DFT results

DFT (PBEsol) predicts that KLaS2 [R-3m] (-3% axial strain in the [1-100] direction) has a lowest ω_opt(Γ) (< 0 if imaginary) of 94.43 cm-1, an average high-frequency dielectric constant of 4.897 and an isotropically averaged refractive index n(λ → ∞) of 2.213.

DFT (PBEsol) predicts that TiNb2CN2 [Cm] has a lowest ω_opt(Γ) (< 0 if imaginary) of 199.9 cm-1, a λep of 0.552 and a 300 K electron mean free path of 3.351 nm.

DFT (PBEsol) gives Rb2HgF5 [P4/mmm] (on the lattice of Cs2HgF5) a lowest ω_opt(Γ) (< 0 if imaginary) of -48.23 cm-1.

hybrid DFT (HSE06) predicts that rock-salt HfN (+3.6% shear deformation between [001] and [110]) has a lowest ω_opt(Γ) (< 0 if imaginary) of 504.9 cm-1.

hybrid DFT (HSE06) gives HfNb2Al [P4/mmm] a lowest ω_opt(Γ) (< 0 if imaginary) of 115.4 cm-1.

HSE12s gives BaBi2O4 [Cmcm] a lowest ω_opt(Γ) (< 0 if imaginary) of -183.1 cm-1.

hybrid DFT (HSE06) gives PdCu4Sb [F-43m] (at a pressure of 12 GPa) a lowest ω_opt(Γ) (< 0 if imaginary) of 47.38 cm-1.

PET-OMat-S (machine-learned potential) gives Zn5S3SeTe [R3m] (biaxially strained by +1.5% in the (10-10) plane) a lowest ω_opt(Γ) (< 0 if imaginary) of 35.20 cm-1.

DFT (PBEsol) predicts that NaZnCl3 [R-3] has a lowest ω_opt(Γ) (< 0 if imaginary) of 72.34 cm-1.

MACE-MPA-0 (machine-learned potential) predicts that NbAu2 [I4/mmm] has a lowest ω_opt(Γ) (< 0 if imaginary) of 118.2 cm-1.

PBEsol+D3 predicts that I3F [Cmc21] has a lowest ω_opt(Γ) (< 0 if imaginary) of 12.23 cm-1.

MACE-MPA-0 (machine-learned potential) predicts that Co2PdSn4 [R-3m] (biaxially strained by +2.25% in the (0001) plane) has a lowest ω_opt(Γ) (< 0 if imaginary) of 73.05 cm-1.

hybrid DFT (HSE06) predicts that RbKAuAs [Ama2] has a lowest ω_opt(Γ) (< 0 if imaginary) of 43.05 cm-1.

MACE-MPA-0 (machine-learned potential) predicts that BaSrAuAs [F-43m] has a lowest ω_opt(Γ) (< 0 if imaginary) of 56.79 cm-1.

MACE-MPA-0 (machine-learned potential) gives SrMgS2O8 [R-3] (biaxially strained by -1.5% in the (0001) plane) a lowest ω_opt(Γ) (< 0 if imaginary) of 62.61 cm-1.

rVV10 predicts that Mo3S4SeTe [Cm] (at 6 GPa) has a lowest ω_opt(Γ) (< 0 if imaginary) of 95.51 cm-1.

DFT (PBEsol) predicts that Ta2NbSiC4 [P3m1] has a lowest ω_opt(Γ) (< 0 if imaginary) of 69.34 cm-1.

DFT (PBEsol) gives V3Zn4 [P6/mmm] a lowest ω_opt(Γ) (< 0 if imaginary) of 89.70 cm-1.

DFT (r2SCAN) predicts that In2Ga3BAs6 [Pmm2] has a lowest ω_opt(Γ) (< 0 if imaginary) of 41.12 cm-1, an orientation-averaged phonon thermal conductivity at 300 K of 10.31 W/(m K) and an average κL at 300 K (isotopically pure) of 10.40 W/(m K).

PET-OMat-S (machine-learned potential) gives delta′-NbN [P6_3/mmc] (biaxially strained by +1% in the (11-20) plane) a lowest ω_opt(Γ) (< 0 if imaginary) of 177.2 cm-1.

DFT (PBEsol) gives CoNiB2 [Pmn2_1] a lowest ω_opt(Γ) (< 0 if imaginary) of 191.1 cm-1, a λep of 0.261 and a 300 K electron mean free path of 6.931 nm.

EAM (force field) predicts that Ti2AgCuAl2 [P-6m2] (remark: doubtful: it relaxed to a cell whose proportions differ from the given one's by over 8%) has a lowest ω_opt(Γ) (< 0 if imaginary) of -39.05 cm-1.

hybrid DFT (HSE06) predicts that RbAcSe2 [P63/mmc] (on the lattice of RbAcTe2) has a lowest ω_opt(Γ) (< 0 if imaginary) of 11.25 cm-1.

DFT (r2SCAN) predicts that BaCaZn2Si2 [P-3m1] has a lowest ω_opt(Γ) (< 0 if imaginary) of 84.17 cm-1.